First-principles data

Within PBEsol, SrBaO$_{8}$ (space group P2/m) (1 + 1 superlattice) is found to have a mean atomic volume of 15.8 Å³ per atom.
BiSbTe$_{2}$Se$_{2}$ (space group Cm) (1 + 1 superlattice) was studied in PET-MAD-S 1.6 (machine-learned potential), where its mean atomic volume equals 34.2 Å³ per atom.